{"compound": "amorphous InGaZnO4 generated with a cooling rate of 270 K/ps", "system": "O atom (of a hydroxyl; neighbours Ga at 1.87 Å (which has 4 O), Zn at 2.09 Å (5 O), Ga at 2.29 Å (5 O); H at 0.980 Å; 0.98 Å from the defect) at interstitial H (charge -1; as a hydroxyl; nearest metals Ga at 2.3 Å, Ga at 2.3 Å, Zn at 2.4 Å, Zn at 2.5 Å and In at 3.2 Å)", "method": "DFT-r2SCAN", "remark": "not checked against measurements; a learned potential made the glass; metals trap two of the electrons, and in HSE06 such forms are almost never as stable as charge +1; includes a lasting rearrangement of the glass; without the cell's charged background, about 0.2 eV higher per unit of positive charge; with the core hole its sign may differ", "O 1s BE shift (initial state only) vs. mean O BE of the defect-free film [eV]": 0.81, "O 1s binding energy shift without final-state effects, relative to the same atom in the absence of the defect [eV]": 1.18}
{"compound": "amorphous In-Ga-Zn-O (In:Ga:Zn = 1:4:1)", "system": "O atom (neighbours Ga at 1.81 Å (which has 4 O), Ga at 1.85 Å (4 O), Zn at 1.99 Å (5 O)), defect-free, melt-quenched sample 1", "method": "DFT-r2SCAN", "remark": "not checked against measurements; a learned potential made the glass", "O 1s BE shift (initial state only) vs. mean O BE of the defect-free film [eV]": 0.39}